- CsEuMnO3 (Cmcm, no. 63): r²SCAN+U shifted to the HSE06 gap refractive index n (λ = 589 nm) 1.04
- Ba4Sn3O10 (I4/mmm, no. 139), Sb replacing Sn, site 4e at 0 0 0.14, in the growth that favours it most: r²SCAN with HSE06 band edges (remark: further charges may be stable) E_form at the VBM (q = 0) 0.23 eV
- half-Heusler TaCoSn, hole-type charge carriers: HSE06 + SOC Seebeck coefficient at 900 K and a carrier concentration of 1e+18 cm⁻³ 872 μV/K, Seebeck coefficient at 900 K and a carrier concentration of 1e+19 cm⁻³ 688 μV/K, Seebeck coefficient at 900 K and a carrier concentration of 1e+20 cm⁻³ 490 μV/K, Seebeck coefficient at 900 K and a carrier concentration of 1e+21 cm⁻³ 296 μV/K
- Ba4IrGa (C2/c, no. 15): DFT-r2SCAN Vzz at the Ir nucleus -13.9 ×10²¹ V/m², η of the EFG at Ir 0.22, abs(CQ) for Ir 274 MHz, highest-frequency Ir NQR line 138 MHz, η of the EFG at Ga 0.01
- Sr3P6O6N8 (P-3, no. 147), O-on-N antisite defect, site 6g at 0.03 0.33 0.39, in equilibrium with the phases into which the crystal would decompose: r²SCAN with HSE06 band edges formation energy with the Fermi level at midgap 1.58 eV
- Ca2Ni4PtGe3 (P-4m2, no. 115): DFT-r2SCAN Vzz at the Pt nucleus -0.74 ×10²¹ V/m², η of the EFG at Pt 0.00
- Fe3F8·2H2O (P-1, no. 2): r²SCAN+U shifted to the HSE06 gap ideal PCE at 0.5 μm absorber thickness (direct transitions only) 8.4 %
- Rb3AuClF (P2_1/m, no. 11), 197Au Mössbauer parameters: r²SCAN+rVV10 electric quadrupole splitting at the gold nucleus -0.32 mm/s, Vzz at the Au nucleus -2.79 ×10²¹ V/m², η of the EFG at Au 0.69
- Tb6IrBr10 (P-1, no. 2): r²SCAN+rVV10 Vzz at the Ir nucleus 49.8 ×10²¹ V/m², η of the EFG at Ir 0.09, abs(CQ) for Ir 983 MHz, highest-frequency Ir NQR line 492 MHz
- Ti8Mo2Ir (C2/m, no. 12): DFT-r2SCAN abs(CQ) for Ir 110 MHz, highest-frequency Ir NQR line 56.5 MHz
- SnAs4Te7 (P-3m1, no. 164): GW (G0W0 from HSE06) calculated band-gap energy 0.41 eV
- ceria (CeO2) (Fm-3m): GW (G0W0 from r²SCAN) calculated band-gap energy 3.25 eV; vs experimental value: band gap 3.2 eV (bulk)
- Ti6IrZn5 (Cmmm, no. 65): DFT-r2SCAN Vzz at the Ir nucleus 5.12 ×10²¹ V/m², η of the EFG at Ir 0.87, abs(CQ) for Ir 101 MHz, highest-frequency Ir NQR line 56.6 MHz
- Y6PtZn5 (Cmmm, no. 65): DFT-r2SCAN Vzz at the Pt nucleus 3.81 ×10²¹ V/m², η of the EFG at Pt 0.09
- NiPdI4 (C2/m): r²SCAN+U+rVV10 conduction-band effective mass at 11° from the c axis 0.38 m_0, effective mass of electrons along the crystallographic b axis 0.42 m_0, me* at 11° from the (100) plane normal 0.99 m_0
- La6FeTe2 (P-62m, no. 189): r²SCAN + SOC m_orb(Fe) for M ∥ [120] 0.050 Bohr magnetons